Simulation summary

With DFT (r2SCAN), we obtain for a (001)-oriented surface of magnesium cobalt palladium antimonide (Mg4Co2Pd5Sb4) (P-42m, #111) a surface energy γ of 0.98 J/m².
Calculations on the (101) surface of MgMo3Co4Ge4 (I-42m) (no spin) with r²SCAN+rVV10 yield a surface energy γ of 2.65 J/m².
With DFT (r2SCAN), we obtain for a (010)-oriented surface of dibarium ferrite (Ba2Fe2O5) (Ama2, #40) a surface energy γ of 0.72 J/m².
Calculations on a (103)-oriented surface of mercury beryllium selenide (HgBeSe2) (I-42d, #122) with r²SCAN+rVV10 yield a surface energy γ of 0.60 J/m².
With DFT (r2SCAN), we obtain for a (10-10)-oriented surface of scandium nickel hydride (ScNi3H) (P63/mmc, #194) (no spin) a surface energy γ of 1.83 J/m².
With DFT (r2SCAN), we obtain for a (100)-oriented surface of kalininite (zinc thiochromite) (remark: may be polar) a surface energy γ of 0.98 J/m².
Calculations on a (310)-oriented surface of TeSe2 (C2, #5) with r²SCAN+rVV10 yield a surface energy γ of 0.26 J/m².
With DFT (r2SCAN), we obtain for the (001) surface of Ni12Ga7GeAs4 (Pm) (no spin) a surface energy γ of 1.45 J/m².
Calculations on a (110)-oriented surface of zirconium titanium chromium germanide (ZrTiCr2Ge2) (I4mm, #107) with DFT (r2SCAN) yield a surface energy γ of 1.62 J/m².
With DFT (r2SCAN), we obtain for a (110)-oriented surface of Ca-Fe-Sn compound CaFeSn3 (Pm-3n, #223) (remark: perhaps lowered by a distortion) a surface energy γ of 0.66 J/m².
With DFT (r2SCAN), we obtain for the (211) surface of Cu2IrWRe2S8 (I-42m) (remark: perhaps lowered by a distortion) a surface energy γ of 1.06 J/m².
With DFT (r2SCAN), we obtain for a (010)-oriented surface of BaSbTe3 (P21/c, #14) a surface energy γ of 0.19 J/m².
With DFT (r2SCAN), we obtain for a (111)-oriented surface of Cr-Rh-Pt compound CrRhPt2 (P4/mmm, #123) a surface energy γ of 1.99 J/m².
Calculations on the (210) surface of HfCo2Be (Fm-3m) with DFT (r2SCAN) yield a surface energy γ of 2.34 J/m².
With DFT (r2SCAN), we obtain for a (010)-oriented surface of manganese iron silicide (MnFe6Si) (Cmmm, #65) a surface energy γ of 2.45 J/m².
With DFT (r2SCAN), we obtain for a (1-11)-oriented surface of AgHg2Si2F13 (P-1, #2) a surface energy γ of 0.19 J/m².
With DFT (r2SCAN), we obtain for a (30-31)-oriented surface of Y-Co compound YCo (P63/mmc, #194) a surface energy γ of 1.42 J/m².
With DFT (r2SCAN), we obtain for a (110)-oriented surface of Sr3BiMn2Ti2O12 (Cc, #9) a surface energy γ of 0.90 J/m².
Calculations on a (11-21)-oriented surface of silver nickel oxide (Ag3Ni2O6) (P63/mcm, #193) with DFT (r2SCAN) yield a surface energy γ of 0.55 J/m².
With DFT (r2SCAN), we obtain for a (001)-oriented surface of barium gold oxide (BaAu2O2) (I41/amd, #141) a surface energy γ of 0.68 J/m².
With DFT (r2SCAN), we obtain for a (103)-oriented surface of samarium chromium nickel silicide (Sm2CrNiSi4) (Pmmn, #59) a surface energy γ of 1.45 J/m².
With DFT (PBEsol), we obtain for a (110)-oriented surface of niobium arsenide (Nb5As4) (I4/m, #87) a surface energy γ of 1.04 J/m².
With DFT (r2SCAN), we obtain for a (201)-oriented surface of iridium tungsten oxide (Ir2WO6) (Pna21, #33) (remark: may be polar) a surface energy γ of 1.48 J/m².
Calculations on a (111)-oriented surface of neodymium magnesium titanate (Nd2MgTiO6) (P21/c, #14) with DFT (r2SCAN) yield a surface energy γ of 1.34 J/m².